{"compound": "Pa2MgIr2", "space_group": "P4/mbm", "system": "193Ir Mössbauer spectrum", "method": "r2SCAN meta-GGA", "quadrupole splitting ΔE_Q of Ir [mm/s]": 4.59, "main component V_zz of the EFG tensor at Ir [×10²¹ V/m²]": 27.5, "EFG asymmetry (Ir)": 0.72}
{"compound": "OsHo2B6", "space_group": "Pbam", "system": "189Os Mössbauer effect", "method": "r2SCAN meta-GGA", "eQV_zz(Os) [mm/s]": 4.18, "main component V_zz of the EFG tensor at Os [×10²¹ V/m²]": 5.86, "EFG asymmetry (Os)": 0.94}
{"compound": "OsRa3O6", "space_group": "I4/m", "method": "r2SCAN meta-GGA", "main component V_zz of the EFG tensor at Os [×10²¹ V/m²]": -16.7, "EFG asymmetry (Os)": 0.00, "size of the Os NMR quadrupolar coupling C_Q [MHz]": 346, "position of the highest-frequency peak in the osmium NQR spectrum [MHz]": 173}
{"compound": "NiPd2Pt2", "space_group": "R-3m", "method": "r2SCAN meta-GGA", "main component V_zz of the EFG tensor at Pt [×10²¹ V/m²]": 2.31, "EFG asymmetry (Pt)": 0.00}
{"compound": "Co2Cr", "space_group": "Cmcm", "method": "r²SCAN with spin–orbit coupling", "Cr orbital moment for magnetization along [120] [Bohr magnetons]": -0.007, "m_L(Cr) with spins along the c direction [Bohr magnetons]": -0.010}
{"compound": "P-4m2 Ga2AsP(001) [zincblende (100)] on I-42d ZnSnP2(100), fit 4", "method": "r²SCAN+rVV10 with HSE06 band edges", "remark": "not checked against measurements", "VBO (film relative to the substrate) [eV]": 0.14, "CBO (film relative to the substrate) [eV]": 0.18}
{"compound": "La2MgZnS5", "space_group": "Cmc21", "method": "HSE06 with spin–orbit coupling", "ratio of electrical conductivity to relaxation time at 900 K without doping [×10¹⁸ per Ω m s]": 2e-05}
{"compound": "ordered Sc0.25Ga0.75N", "space_group": "Cm", "method": "r2SCAN meta-GGA", "root mean square displacement (RMSD) of Sc along the crystallographic a axis at 298 K [Å]": 0.068, "u_rms(Sc) along b at 298 K [Å]": 0.062, "rms vibrational amplitude of scandium in the c direction at 298 K [Å]": 0.063, "root mean square displacement (RMSD) of Ga along the crystallographic a axis at 298 K [Å]": 0.063, "u_rms(Ga) along b at 298 K [Å]": 0.062, "rms vibrational amplitude of gallium in the c direction at 298 K [Å]": 0.062}
{"compound": "Fe2GeO5", "space_group": "Cmcm", "method": "r²SCAN with spin–orbit coupling", "m_L(Fe) with spins along the c direction [Bohr magnetons]": 0.017, "Fe orbital moment for magnetization along [3 −4 0] [Bohr magnetons]": 0.016}
{"compound": "Cr5B2P", "space_group": "I4/mcm", "method": "r2SCAN meta-GGA", "smallest eigenvalue of the unscreened plasma frequency tensor [eV]": 2.70, "lowest-energy plasmon [eV]": 23.58, "hyperbolic bandwidth [eV]": 0.00}
{"compound": "Co2CuGa3", "space_group": "P4/mmm", "method": "r²SCAN with spin–orbit coupling", "MAE/V [MJ/m³]": -0.019, "magnetic anisotropy energy (MAE) [meV per magnetic atom]": -0.0044}
{"compound": "Ir2FeSi", "space_group": "P4/mmm", "method": "r²SCAN with spin–orbit coupling", "m_L(Ir) with spins along the c direction [Bohr magnetons]": 0.005, "m_L(Fe) with spins along the c direction [Bohr magnetons]": 0.066, "Ir orbital magnetic moment (spin quantization axis along a) [Bohr magnetons]": 0.010, "Fe orbital magnetic moment (spin quantization axis along a) [Bohr magnetons]": 0.085}
{"compound": "InBi/GaN (10-10) interface", "method": "r²SCAN with HSE06 band edges", "remark": "this method failed its lab check", "electron Schottky barrier [eV]": 1.15}
{"compound": "ZnRh2Se4", "space_group": "Fd-3m", "system": "Al on Zn's site", "method": "DD-RSH-CAM", "transition level ε(1+/0) measured from the VBM [eV]": 1.27, "transition level ε(1+/0) measured down from the CBM [eV]": 0.08}
{"compound": "In2AuCuS4", "space_group": "Fmm2", "system": "197Au Mössbauer effect", "method": "r2SCAN meta-GGA", "quadrupole splitting ΔE_Q of Au [mm/s]": -4.92, "main component V_zz of the EFG tensor at Au [×10²¹ V/m²]": -45.2, "EFG asymmetry (Au)": 0.39}
{"compound": "AuCu2F6", "space_group": "C2/c", "method": "r²SCAN+U", "main component V_zz of the EFG tensor at Au [×10²¹ V/m²]": -2.38, "EFG asymmetry (Au)": 0.81}
{"compound": "HfSn/AlGaSb2 (110) interface", "method": "r²SCAN with HSE06 band edges", "remark": "this method failed its lab check", "electron Schottky barrier [eV]": 0.44, "hole Schottky barrier [eV]": 0.40}
{"compound": "Pb (111) bonded to NaF (001) (rock salt structure)", "method": "r²SCAN+rVV10", "interface spacing [Å]": 3.19}
{"compound": "AlTe (aluminium monotelluride)", "space_group": "P6_3/mmc", "system": "hole carriers", "method": "r²SCAN with spin–orbit coupling", "remark": "The undoped crystal's own electrons and holes change the coefficient by 10 μV/K or more up to 10¹⁸ per cm³ at 900 K, and the second set's often at heavier doping and lower temperature too. Those values hang on the gap, and on giving electrons and holes the same relaxation time. r2SCAN usually makes a gap too narrow. HSE06 gives these bands a gap of 1.38 eV", "maximum S²σ/τ at 600 K [×10¹⁰ W/(m K² s)]": 12}
{"compound": "ZrSr6O8", "space_group": "Fm-3m", "system": "vanadium substituting for Zr", "method": "r²SCAN with HSE06 band edges", "transition level ε(1+/0) measured from the VBM [eV]": 2.91, "transition level ε(1+/0) measured down from the CBM [eV]": 2.39, "transition level ε(0/1−) measured from the VBM [eV]": 3.77, "transition level ε(0/1−) measured down from the CBM [eV]": 1.53, "transition level ε(1−/2−) measured from the VBM [eV]": 4.81, "transition level ε(1−/2−) measured down from the CBM [eV]": 0.49}
{"compound": "Mn2Tl3KCl9", "space_group": "P-3m1", "method": "r2SCAN meta-GGA", "magnon bandwidth [meV]": 78, "spin-wave exchange stiffness D [meV Å²]": 60, "A_ex [pJ/m]": 0.51}
{"compound": "Al2ZnTeSe3", "space_group": "P1", "method": "r²SCAN+rVV10", "root mean square displacement (RMSD) of Te along the crystallographic a axis at 298 K [Å]": 0.099, "u_rms(Te) along b at 298 K [Å]": 0.100, "rms vibrational amplitude of tellurium in the c direction at 298 K [Å]": 0.105, "root mean square displacement (RMSD) of Se along the crystallographic a axis at 298 K [Å]": 0.102, "u_rms(Se) along b at 298 K [Å]": 0.102, "rms vibrational amplitude of selenium in the c direction at 298 K [Å]": 0.096}
{"compound": "PaCaAsO2", "space_group": "I4mm", "method": "r²SCAN shifted to the HSE06 gap", "energy at which direct absorption first reaches 10 per micrometre [eV]": 1.36}
{"compound": "In2AgMgSc4", "space_group": "R-3m", "method": "r2SCAN meta-GGA", "universal anisotropy": 2.0}